Calculated properties

| Crystal | Case | Functional | Remark | Result |
|---|---|---|---|---|
| NiSi2 (nickel disilicide) | (375) facet, fluorite structure, unreconstructed, terrace ending in a whole Si-Ni-Si layer, vicinal to (111), second lowest-energy edge termination in PBEsol at midway chemical potentials, whose least coordinated atom is Si with 5 neighbours, stoichiometric | r2SCAN+rVV10 on rescaled PBEsol geometries | not checked against measurements | E_surf 1.6 J m⁻² |
| a free-standing (010) film of 6 cation layers cut from brookite (Pbca) TiO2 | indexed on a 9.2 × 5.4 × 5.1 Å cell, with 5 H2O taken up on each face per 47 Å² cell | r2SCAN on r2SCAN+rVV10 geometries | the same calculation in r2SCAN+rVV10 missed its lab check | E_surf (mean of both faces, relative to the crystal and free H2O at 0 K) -0.6 J m⁻²; binding energy per adsorbed H2O relative to the pristine film (negative for favorable binding) -0.959 eV |
| free-standing α-Ga2O3(11-20) slab (corundum, R-3c) with 10 cation layers | indexed on a 5.0 × 5.0 × 13.4 Å cell, bare | PBEsol on r2SCAN+rVV10 geometries | not checked against measurements | E_surf (mean of both faces) 1.5 J m⁻²; E − E_bulk (β, C2/m) 201.0 meV per cation; parent-phase energy relative to β (C2/m) 24.7 meV per cation; magnitude of the vacuum potential step across the slab 0.00 eV |
| isolated slab with 6 metal-atom layers built from bulk P42/nmc ZrO2 in the (110) orientation | indexed on a 3.6 × 3.6 × 5.2 Å cell, with 1 HCl taken up on each face per 26 Å² cell | one-shot HSE06 on r2SCAN+rVV10 orbitals and geometries | not checked against measurements; it may have no barrier to the lower form; only metastable | E_surf (mean of both faces, relative to the crystal and free HCl at 0 K) 0.8 J m⁻²; energy measured from the monoclinic (P21/c) bulk and a reservoir of free HCl at 0 K 319.7 meV per cation |
| Pca2_1 HfO2 (110) slab in vacuum (4 cation layers) | polar axis c, bare | LDA on r2SCAN+rVV10 geometries | not checked against measurements; it may have no barrier to the lower form; only metastable | E_surf (mean of both faces) 1.8 J m⁻²; relative energy ΔE referenced to monoclinic P21/c bulk 1070.1 meV per cation; magnitude of the vacuum potential step across the slab 0.00 eV |
| freestanding (101)-oriented rutile SnO2 (P42/mnm) film 3 cation layers thick | bare | HSE06 on r2SCAN+rVV10 geometries | not checked against measurements | E_surf (mean of both faces) 1.6 J m⁻²; energy with the rutile-structured bulk (P42/mnm) taken as zero 926.8 meV per cation; magnitude of the vacuum potential step across the slab 0.00 eV |